Computed values

Crystal	Symmetry	Method	Result
orthorhombic SrTcO3	-	r2SCAN meta-GGA	1D u_rms(Sr) at 0 K 0.041 angstrom; 1D u_rms(Tc) at 0 K 0.029 angstrom; 1D u_rms(O) at 0 K 0.058 angstrom
La2Se3	Pnma	r²SCAN+rVV10	1D u_rms(La) at 0 K 0.036 angstrom; 1D u_rms(Se) at 0 K 0.043 angstrom
YGeF7	P21/c	r2SCAN meta-GGA	1D u_rms(Y) at 0 K 0.035 angstrom; 1D u_rms(Ge) at 0 K 0.034 angstrom; 1D u_rms(F) at 0 K 0.062 angstrom
Li2HfF6	P-31m	r2SCAN meta-GGA	1D u_rms(Li) at 0 K 0.087 angstrom; 1D u_rms(Hf) at 0 K 0.031 angstrom; 1D u_rms(F) at 0 K 0.062 angstrom
Sr2YCu2AlO7	Ima2	r2SCAN meta-GGA	1D u_rms(Sr) at 0 K 0.041 angstrom; 1D u_rms(Y) at 0 K 0.036 angstrom; 1D u_rms(Cu) at 0 K 0.039 angstrom; 1D u_rms(Al) at 0 K 0.044 angstrom; 1D u_rms(O) at 0 K 0.059 angstrom
La2TiS5	Pnma	r2SCAN meta-GGA	1D u_rms(La) at 0 K 0.035 angstrom; 1D u_rms(Ti) at 0 K 0.045 angstrom; 1D u_rms(S) at 0 K 0.051 angstrom
SrZnCr2O8	R-3	r2SCAN meta-GGA	1D u_rms(Sr) at 0 K 0.051 angstrom; 1D u_rms(Zn) at 0 K 0.045 angstrom; 1D u_rms(Cr) at 0 K 0.040 angstrom; 1D u_rms(O) at 0 K 0.064 angstrom
SrPdIn4	Cmcm	r2SCAN meta-GGA	1D u_rms(Sr) at 0 K 0.045 angstrom; 1D u_rms(Pd) at 0 K 0.041 angstrom; 1D u_rms(In) at 0 K 0.044 angstrom
NiPS3	R-3	r²SCAN+rVV10	1D u_rms(Ni) at 0 K 0.047 angstrom; 1D u_rms(P) at 0 K 0.045 angstrom; 1D u_rms(S) at 0 K 0.051 angstrom
AgCrSnSe2S2	Imm2	r2SCAN meta-GGA	1D u_rms(Ag) at 0 K 0.048 angstrom; 1D u_rms(Cr) at 0 K 0.043 angstrom; 1D u_rms(Sn) at 0 K 0.038 angstrom; 1D u_rms(Se) at 0 K 0.041 angstrom; 1D u_rms(S) at 0 K 0.050 angstrom
CrTiF6	P-1	r²SCAN+U	1D u_rms(Cr) at 0 K 0.038 angstrom; 1D u_rms(Ti) at 0 K 0.040 angstrom; 1D u_rms(F) at 0 K 0.063 angstrom
Y3RuO7	C2221	r2SCAN meta-GGA	1D u_rms(Y) at 0 K 0.037 angstrom; 1D u_rms(Ru) at 0 K 0.030 angstrom; 1D u_rms(O) at 0 K 0.057 angstrom